Simulation summary

Task: estimate the r2SCAN result for the Rh3Ta4(10-13) surface [P6/mmm].
Answer: E_surf 2.47 J m⁻²

Task: estimate the r2SCAN result for the CuK17C18O18N18(1 1 1) surface [C2].
Answer: E_surf 0.28 J m⁻²

Q: What does r2SCAN give for BeZn3O4 [Pmn2_1]?
A: The volume per atom is 10.3 Å³/atom.

Task: estimate the HSE06 result for As17H17S23 [P1].
Answer: calculated minimum direct band gap 2.82 eV

Task: estimate the r2SCANh result for RuTi11K12S30 [P1].
Answer: ΔH_f -1.51 eV atom⁻¹

Q: What does the study of a defect (r2SCAN, against HSE06's band edges, with one trapped carrier's self-interaction removed) give for Cu incorporated on the Zn sublattice (Cu_Zn) in AlZnPS [Pmn2_1]?
A: The formation energy of the defect with the Fermi level at mid-gap, under growth conditions that favour it is 0.23 eV.

Task: estimate the r2SCAN+U+rVV10 result for Cu2Si2O5 [P2/c] (remark: with most of the surface rearranged).
Answer: ⟨γ⟩_Wulff 0.78 J m⁻², area fraction of the dominant facet family in the Wulff shape 55 %, Wulff shape flatness 2.54, elongation of the Wulff polyhedron 1.12, particle sphericity from the Wulff construction 0.77 and ΔE_f (5 nm particle) -2.065 eV atom⁻¹

Q: What does r2SCAN give for Nb3BiNa4O12 [R-3]?
A: The shear modulus μ is 39 GPa and the elastic modulus (E) is 101 GPa.

Task: estimate the r2SCAN+U result for Co7GeF16 [Pm].
Answer: bulk modulus B 80 GPa

Q: What does r2SCAN+rVV10 give for anosovite-type tritantalum pentanitride?
A: The ρ_calc is 10.00 g/cm3, the decomposition energy (negative if stable) is -71 meV atom⁻¹ and the E_coh is 7.44 eV atom⁻¹.
Experimentally, Ta3N5 (Cmcm) has a density of 9.85 g/cm³.

Task: estimate the r2SCAN result for Ta4Cu2O11 [C2/c].
Answer: shear modulus μ 47 GPa and elastic modulus (E) 130 GPa

Task: estimate the r2SCAN+D4 result for bismuth sesquioxide [C2/m].
Answer: magnetic moment per atom 0.00 μB per atom